{"formula": "In-Zn-O in the amorphous phase (In:Zn at. ratio 1:3)", "case": "O atom (bonded to 3 In and 1 Zn; 3.58 Å from the defect) at an O vacancy holding two H (charge 0; as two H on metals; the missing O was bonded to 1 In and 3 Zn; nearest metals In at 2.0 Å, Zn at 2.1 Å, Zn at 2.1 Å, Zn at 2.3 Å and In at 3.3 Å)", "xc": "LAK on r²SCAN geometries", "remark": "such values missed their lab check; a learned potential made the glass", "nuclear quadrupole coupling constant C_Q of ¹⁷O [MHz]": 3.70}
{"formula": "InP", "sg": "#216", "case": "(111) facet, asymmetric 20.5 Å slab cleaved across an interlayer gap of 2.56 Å to expose indium and phosphorus faces, positions optimized in the 1×1 cell, phosphorus face, P atom nearest the vacuum", "xc": "r²SCAN", "remark": "may depend on the slab's thickness", "outward displacement from the ideal bulk position [Å]": -0.07, "lateral displacement relative to the bulk-terminated position [Å]": 0.00, "Bader effective charge Q [e]": -0.74, "minimum P-In distance [Å]": 2.519, "atomic moment μat [Bohr magnetons]": 0.14}
{"formula": "product complex of the gas-phase ligand exchange Hf(N(CH3)2)4 + SiH2Cl2 → Hf(N(CH3)2)3Cl + SiH2ClN(CH3)2", "case": "total electron spin 0", "xc": "ωB97M-V//ωB97X-D3(BJ)", "remark": "not checked against measurements", "ΔH(298 K) relative to separated reactants [kJ/mol]": -144.6}
{"formula": "solid Y(C12H19N2)3 (C12H19N2 has SMILES CC(C)N=C(C#CC1CC1)[N-]C(C)C)", "case": "hypothetical molecular crystal isostructural with the Ho analogue, space group P-1, 2 f.u. per primitive cell, ordered approximation to a disordered crystal", "xc": "PBE0-D4//rev-vdW-DF2", "remark": "the same calculation in rev-vdW-DF2 missed its lab check on differences between like compounds", "sublimation energy at 0 K without ZPE [kJ/mol]": 165.7, "enthalpy of sublimation at 298 K, estimated as the static sublimation energy minus 2RT [kJ/mol]": 160.8, "static sublimation energy (D4 dispersion term only) [kJ/mol]": 204.6}
{"formula": "VN", "sg": "#187", "case": "interstitial Cl (Cl_i) diffusion, parallel to [001], the direction of highest diffusivity, in Cl2 gas at 1 bar, treated as a dilute solid solution with no compound phases, at equilibrium Cl replaces one N and pushes it off its site", "xc": "r²SCAN + harmonic transition-state theory", "remark": "not checked against measurements; the lowest interstitial has a host atom off its site, which may take a high barrier to reach; in the undisturbed crystal it would dissolve less, bind to vacancies much more strongly and perhaps move faster; the small cell strains the interstitial, raising its energy; the small cell strains the saddle, raising its energy; one saddle of the network is mostly a move of host atoms, with an assumed prefactor; a lower path may have been missed", "log₁₀[Φ/(atoms m⁻¹ s⁻¹)] at 100 °C": -168.6, "log₁₀[Φ/(atoms m⁻¹ s⁻¹)] at 400 °C": -85.8, "log₁₀[Φ/(atoms m⁻¹ s⁻¹)] at 800 °C": -47.2}
{"formula": "Ge4Se3S", "sg": "P-1", "case": "Ru on Ge's site, an ordered alloy, on the 2i site with 1 S + 2 Se neighbours at a mean 2.53 Å", "xc": "r²SCAN+rVV10 with HSE06 band edges", "remark": "a charge may not be stable; such peaks were too low in GaN", "peak emission energy Eem for hole capture at charge -1 (if radiative) [eV]": 0.60}
{"formula": "amorphous indium gallium zinc oxide with an atomic ratio of In:Ga:Zn = 1:1:4", "case": "metal with a share of the trapped electrons at an O vacancy holding one H (charge -1; with two electrons trapped on metals)", "xc": "LAK ΔSCF on r²SCAN geometries", "remark": "not checked against measurements; a learned potential made the glass; some sites may ionize in a larger cell; some sites include a lasting rearrangement of the glass; most sites are probably less stable than at charge +1", "1-standard-deviation spread of the Ga 2p XPS chemical shift over the 7 sites at which that atom is gallium [eV]": 0.49}
{"formula": "F-modified hydroxylated m-HfO2(-111) (2.3 terminal + 2.3 bridging OH/nm², 3.1 OH/nm² replaced by F)", "case": "recoil ejection of F from the surface, F knocked outward at 0° to the surface normal, starting 0.81 Å below the highest atom, 2 F-Hf bonds to the substrate, 1.31 nm² supercell at 0 K", "xc": "r²SCAN", "mean fluorine-hafnium bond length to the surface before the kick [Å]": 2.30, "net Bader charge of the kicked fluorine atom prior to recoil [e]": -0.78, "mean partial charge from Bader analysis on the hafnium attached to it before momentum transfer [e]": 2.67}
{"formula": "amorphous Si2N2O terminated with 1.7 NH2, 3.4 OH and 3.4 NH per nm²", "case": "O atom (bonded to Si of the surface) of reacted O2 (split into O (on N) and O (on Si)), 0.85 nm⁻² coverage", "xc": "r²SCAN on r²SCAN+rVV10 geometries", "remark": "one small patch, and a learned potential made the glass; the surface is metastable, as it has a lower form; other products may be lower", "net Bader charge of the oxygen atom in the ground state [e]": -1.01}
{"formula": "RuSi", "sg": "#221", "case": "argon trapped by the silicon vacancy", "xc": "PBEsol on rescaled r²SCAN geometries", "remark": "not checked against measurements; the small cell strains the interstitial, raising its energy", "base-10 logarithm of the number of vacancies per host atom needed to bind half of the argon atoms at 100 °C": -90.3, "base-10 logarithm of the number of vacancies per host atom needed to bind half of the argon atoms at 400 °C": -49.6, "base-10 logarithm of the number of vacancies per host atom needed to bind half of the argon atoms at 800 °C": -30.7}
{"formula": "zinc-blende GaAs", "sg": "#216", "case": "Si-Cu pair (Si_Ga–Cu_Ga), q = -1, point group Cs", "xc": "r²SCAN", "average distance between the defect Si and its 4 neighbouring As atoms in a supercell of 64 lattice sites sampled at a single k-point [Å]": 2.399, "total spin magnetic moment [Bohr magnetons]": 0}
{"formula": "rearranged amorphous SiO2 surface with free OH at an adsorbed HCl coverage of 1.4 nm⁻²", "case": "1.45 nm^2 surface supercell", "xc": "r²SCAN+rVV10", "remark": "a rebuilt layer, which a real surface needn't reach; from a provisional projection; one patch of a glass that a learned potential made", "⟨ICOHP⟩ of intact Si–O back bonds, before modification, surface Si sites taking up 1 added Cl [eV]": -8.95, "mean ICOHP of the intact Si–O back bonds after modification, for surface Si bonded to 1 added Cl [eV]": -8.72}
{"formula": "ordered Hf0.5Zr0.5O2", "sg": "#7", "case": "O-Ta pair (O_i–Ta_Hf), polar orthorhombic phase, Hf and Zr in alternate (001) planes, charge -1, atom: Ta with 8 O at 1.96 to 2.29 Å, part of the defect", "xc": "r²SCAN", "net Bader charge on Ta in the ground state [e]": 2.93}
{"formula": "In-Ga-O in the amorphous phase (In:Ga at. ratio 1:2)", "case": "O atom (bonded to 3 Ga; to 4 Ga without the defect; 2.91 Å from the defect) at interstitial H (charge -1; as a hydroxyl; nearest metals Ga at 2.4 Å, In at 2.6 Å, Ga at 2.7 Å, Ga at 2.8 Å and Ga at 3.1 Å)", "xc": "r²SCAN", "remark": "such values missed their lab check; a learned potential made the glass; metals trap two of the electrons, and in HSE06 such forms are almost never as stable as charge +1; includes a lasting rearrangement of the glass", "nuclear quadrupole coupling constant C_Q of ¹⁷O [MHz]": 4.77, "electric-field-gradient (EFG) asymmetry η": 0.31}
{"formula": "H-terminated Ge(001)-(2×1) except at the reaction site", "case": "reaction Si3H8(g) → Si2H5* + SiH3* (dissociative adsorption; Si2H5 goes to the Ge atom and SiH3 to the Sn atom) at neighbouring atoms of two dimers in one row (bare Ge and bare Sn), periodic surface cell, 2.56 nm²", "xc": "HSE06-D3(BJ)//r²SCAN+rVV10", "remark": "not checked against measurements", "reactant adsorption energy (negative if bound) [eV]": -0.88, "overall reaction energy, from the separated reactants to the product [eV]": -2.27}
{"formula": "amorphous indium gallium zinc oxide with an atomic ratio of In:Ga:Zn = 10:1:1", "case": "O atom (bonded to 3 In; 2.11 Å from the defect) at an O vacancy (charge +2; the missing O was bonded to 2 In and 1 Zn; nearest metals Zn at 1.7 Å, In at 2.5 Å, In at 2.6 Å, In at 3.4 Å and In at 3.5 Å)", "xc": "r²SCAN", "remark": "not checked against measurements; a learned potential made the glass; without the cell's charged background, about 0.2 eV higher per unit of positive charge; with the core hole its sign may differ", "initial-state O 1s binding energy relative to the average for oxygen in the defect-free film [eV]": 0.11, "O 1s binding energy shift without final-state effects, relative to the same atom in the absence of the defect [eV]": 0.56}
{"formula": "interstitial H near the interface of HfSiO4 on Si(001)", "case": "0.2 Å into the amorphous HfSiO4 from interface 1, the upper (001) face of Si against HfSiO4, bonded to 1 Hf + 1 Si at charge +1, bonded to 1 Si at charge -1", "xc": "HSE06", "remark": "one site in one model; a metastable level; its rebonding leaves an atom further out short of a bond; this method missed its lab check; includes rebonding", "mass-weighted displacement ΔQ between charge states 0 and -1 [amu^½ Å]": 11.8}
{"formula": "the reaction Ta(CH3)2(NH)Cl2* → Ta(CH3)2Cl2* + NH* on N-terminated ε-TaN(10-11)", "xc": "harmonic transition-state theory on rev-vdW-DF2", "remark": "this method missed its lab check on barriers; the barrier may be far too high, as the path may not begin at the reactant's lowest pose; only an estimate, as no saddle converged", "log10 of the forward rate coefficient in s⁻¹ at 200 °C": 7.0, "log10 of the forward rate coefficient in s⁻¹ at 300 °C": 8.3, "log10 of the forward rate coefficient in s⁻¹ at 400 °C": 9.2, "common logarithm of the rate constant of the back reaction in s⁻¹ per site, at 300 °C and unit coverages": 3.7}
{"formula": "luzonite Ga0.75Al0.25As", "case": "Mn replacing Ga, ordered alloy, under the most favorable growth conditions for the defect, Δμ_Mn = -1.03 eV and Δμ_Ga = -0.9 eV relative to the elemental phases", "xc": "r²SCAN with HSE06 band edges", "remark": "not checked against measurements", "formation energy at the VBM for charge state -1 [eV]": 1.43, "formation energy with the Fermi level at midgap [eV]": 0.59}
{"formula": "Ga(C2H5)(CH3O)2···CH3OH precursor complex on the gas-phase protolysis pathway to Ga(CH3O)3 + C2H6", "case": "total electron spin 0", "xc": "ωB97X-D3(BJ)", "r(H–C) for the bond made in the reaction [Å]": 3.69, "MBO of the H–C bond that forms in the reaction": 0.00}
{"formula": "calcium- and silicon-codoped wurtzite AlN, with 16.7% and 16.7% of cation sites occupied, respectively", "case": "(0001) thin film, 0% epitaxial strain, one Al32Ca8Si8N48 SQS supercell, lowest unconstrained path found for ferroelectric switching of 48 f.u.", "xc": "HSE06 on r²SCAN+rVV10 geometries", "remark": "not checked against measurements", "ΔEsw (switching barrier) [meV per formula unit]": 64.4}
{"formula": "reaction Al(CH3)2Cl* → Al(CH3)Cl* + CH3* on Al/Rh-terminated RhAl(110) precovered with 3.0 PF3 per nm²", "case": "cell cross-section 1.01 nm^2", "xc": "RPBE//rev-vdW-DF2", "apparent activation barrier, referenced to the gas-phase reactant [eV]": 0.32, "TS energy shift, covered minus clean surface, gas-referenced [eV]": 0.86}
{"formula": "the gas-phase ion-pair formation e⁻ + Ir(acac) → Ir⁺ + acac⁻ + e⁻", "case": "acac: acetylacetonato", "xc": "CCSD(T)//ωB97X-D3(BJ)", "remark": "not checked against measurements; some of this molecule's thresholds have a large triples correction; includes a large, rough spin-orbit shift; a ground state's spin is unsure", "0 K thermochemical threshold energy [eV]": 9.22}
{"formula": "a-Ti36Al54O10", "case": "formed by rapid cooling of the melt", "xc": "PBEsol", "remark": "a learned potential made the glass", "density of states at the Fermi energy N(EF) [states/(eV atom)]": 0.62}